Computed values

crystal; symmetry; functional; volume [Å³ per atom]
Rb2NbI6; C2/m; r2SCAN+rVV10; 40.5